crystal & space group & case & method & remark & result \\
\hline
interstitial Al in a-SiN:H with 20 at.% H & - & net charge +3, Fermi energy at midgap, cell average over ground-state sites & HSE06 on r²SCAN geometries & not checked against measurements; the glass is a bond-switching model; the guest binds to a flaw of the glass in some cells & solution energy (atomic Al reference) -1.29 eV \\
a-SiO$_{2}$ & - & one Ne atom, deepest energy well in a single cell, centered 3.02 Å from the closest atom of the undisturbed matrix, with a closest contact of 3.04 Å between Ne and O & rev-vdW-DF2 on r²SCAN+rVV10 geometries & not checked against measurements; a learned potential made the glass & incorporation energy relative to the isolated gas species (negative if bound) -0.11 eV \\
single Cu impurity in hydrogenated a-SiC with 42% H & - & net charge -1, Fermi energy at midgap, cell average over ground-state sites & DD-PBE0 on r²SCAN geometries & not checked against measurements; the glass is a bond-switching model & solution energy (atomic Cu reference) -1.22 eV \\
interstitially incorporated Sb in amorphous TaN & - & relaxation started from the biggest holes in the network, averaged over sites & r²SCAN & not checked against measurements; a learned potential made the glass & formation energy with μ_Sb = E(bulk Sb) 1.87 eV \\
WSi2 & I4/mmm & Na on W's site, rich limits set by the pure elements or spontaneous vacancies, ignoring other compounds & PBEsol on r²SCAN geometries & not checked against measurements; may not be converged with the cell's size & solution energy of Na under W-rich conditions, relative to bulk Na 4.21 eV; solution energy of Na under Si-rich conditions, relative to bulk Na 2.87 eV \\
amorphous hydrogenated silicon carbonitride (a-SiCN:H) containing 21 at.% hydrogen (Si$_{46}$N$_{32}$C$_{26}$H$_{28}$ model) & - & one Kr atom, deepest energy well in a single cell, centered 2.36 Å from the closest atom of the undisturbed matrix, with a closest contact of 2.42 Å between Kr and H & rev-vdW-DF2 on r²SCAN+rVV10 geometries & not checked against measurements; the glass is a bond-switching model; bonds of the glass change; counted from a lower form of the glass & incorporation energy relative to the isolated gas species (negative if bound) -0.25 eV \\
copper dialuminide (CuAl$_{2}$) & I4/mcm, no. 140 & Pd$_{\mathrm{Cu}}$ & r²SCAN & not checked against measurements & solution energy of Pd relative to bulk Pd and bulk Cu -1.08 eV \\
Ta4N5 & I4/m & Al on Ta's site & PBEsol on r²SCAN geometries & not checked against measurements & solution energy of Al relative to bulk Al and bulk Ta 0.74 eV \\
scandium trialuminide (Al$_{3}$Sc) & Pm$\bar{3}$m, no. 221 & Rh$_{\mathrm{Al}}$, rich limits from the elemental reference phases or the onset of spontaneous vacancy formation, neglecting secondary compound phases & RPBE on r²SCAN geometries & not checked against measurements & solution energy of Rh under Al-rich conditions, relative to bulk Rh -1.30 eV; solution energy of Rh under Sc-rich conditions, relative to bulk Rh -1.88 eV \\
molybdenum phosphide (MoP) & P$\bar{6}$m2, no. 187 & Ru$_{\mathrm{Mo}}$ & PBEsol on r²SCAN geometries & not checked against measurements & solution energy of Ru relative to bulk Ru and bulk Mo 0.94 eV \\
NiAl & Pm-3m & Mn on Ni's site & optB86b-vdW on r²SCAN geometries & not checked against measurements & solution energy of Mn relative to bulk Mn and bulk Ni 1.25 eV \\
tantalum mononitride (TaN) & P$\bar{6}$m2, no. 187 & bound C–vacancy pair, with the vacancy on the Ta site,, C next to 1 N, host N displaced off the lattice sites, including the vacancy's formation, C taken from CH4 with release of H2, removed Ta referred to the pure element & r²SCAN+rVV10 on rescaled r²SCAN geometries & not checked against measurements & solution energy without ZPE correction 8.07 eV; ΔE$_{sol}$ (with r2SCAN ZPE correction) 7.54 eV \\
phosphosilicate glass with one P to eight Si (modelled as Si32P4O74) & - & one triplet O2 molecule, at one cell's lowest site, centred 2.73 Å from the nearest atom of the undisturbed glass, closest contact O to O 2.78 Å & r²SCAN on r²SCAN+rVV10 geometries & not checked against measurements; the glass is a bond-switching model; the search can miss sites where the gas takes an electron or reacts & incorporation energy relative to the isolated gas species (negative if bound) -0.04 eV \\
tungsten mononitride (WN) & Pm$\bar{3}$m, no. 221 & Ti$_{\mathrm{W}}$ & PBEsol on r²SCAN geometries & not checked against measurements & solution energy of Ti relative to bulk Ti and bulk W -1.34 eV \\
Ta2C & P-3m1 & Ag on C's site & RPBE on r²SCAN geometries & not checked against measurements & E$_{sol}$(Ag), μ_Ag = E$_{bulk}$(Ag), μ$_{C}$ = E(diamond) 8.82 eV \\
an extra Li atom in hydrogenated amorphous silicon carbonitride (SiCN:H) with 21% H & - & charge 0, mean over cells' lowest sites & PBEsol on r²SCAN geometries & not checked against measurements; the glass is a bond-switching model; charge or spin leaves the guest in some cells; the guest binds to a flaw of the glass in some cells; the glass settled further in some cells & formation energy with μ_Li = E(bulk Li) -1.03 eV; solution energy (atomic Li reference) -2.71 eV \\
cobalt disilicide (CoSi$_{2}$) & Fm$\bar{3}$m, no. 225 & Mg$_{\mathrm{Co}}$ & RPBE on r²SCAN geometries & not checked against measurements & solution energy of Mg relative to bulk Mg and bulk Co 3.51 eV \\
a-Si:H with 10 at.% H (H$_{12}$Si$_{108}$ model) & - & one Ne atom, deepest energy well in a single cell, centered 2.6 Å from the closest atom of the undisturbed matrix, with a closest contact of 2.62 Å between Ne and H & r²SCAN+rVV10 & not checked against measurements; a learned potential made the glass & incorporation energy relative to the isolated gas species (negative if bound) -0.15 eV; vibrational zero-point contribution to the solution energy E$_{sol}$ 0.01 eV \\
a-SiO$_{2}$ (1 OH per 6 Si, Si$_{36}$O$_{75}$H$_{6}$ supercell) & - & one HF molecule, deepest energy well in a single cell, centered 1.65 Å from the closest atom of the undisturbed matrix, with a closest contact of 1.55 Å between H and O & r²SCAN+rVV10 & not checked against measurements; the glass is a bond-switching model & incorporation energy relative to the isolated gas species (negative if bound) -0.73 eV; vibrational zero-point contribution to the solution energy E$_{sol}$ 0.08 eV \\
SiOCN glass (H atomic fraction 11%, model stoichiometry Si$_{40}$O$_{40}$N$_{18}$C$_{10}$H$_{14}$) & - & one N2 molecule, deepest energy well in a single cell, centered 3.18 Å from the closest atom of the undisturbed matrix, with a closest contact of 2.84 Å between N and H & r²SCAN on r²SCAN+rVV10 geometries & not checked against measurements; the glass is a bond-switching model; for the intact gas, which may also react with the glass & incorporation energy relative to the isolated gas species (negative if bound) -0.11 eV \\
ruthenium monosilicide (RuSi) & Pm$\bar{3}$m, no. 221 & bound S–vacancy pair, with the vacancy on the Si site,, S coordinated by 8 Ru and 5 Si, vacancy formation energy included, S from H$_{2}$S releasing H$_{2}$, removed Si referenced to elemental Si & r²SCAN+rVV10 on rescaled r²SCAN geometries & not checked against measurements & solution energy without ZPE correction 2.69 eV; ΔE$_{sol}$ (with r2SCAN ZPE correction) 2.59 eV \\
tantalum disilicide (TaSi$_{2}$) & P6$_{2}$22, no. 180 & Cu$_{\mathrm{i}}$ & PBEsol on r²SCAN geometries & not checked against measurements & heat of solution of Cu from bulk copper 2.56 eV \\
hydrogenated amorphous silicon-carbon alloy (a-SiC:H) with 42 at.% H (model composition Si$_{40}$C$_{44}$H$_{60}$) & - & one CH4 molecule, lowest-energy site in one cell, centered 2.2 Å from the nearest atom of the pristine glass, shortest H–H contact 1.89 Å & r²SCAN+rVV10 & not checked against measurements; the glass is a bond-switching model & incorporation energy relative to the isolated gas species (negative if bound) 0.09 eV; vibrational zero-point contribution to the solution energy E$_{sol}$ 0.09 eV \\
MoSi2 & I4/mmm & Cu on Si's site & optB86b-vdW on r²SCAN geometries & not checked against measurements; may not be converged with the cell's size & solution energy of Cu relative to bulk Cu and bulk Si 1.32 eV \\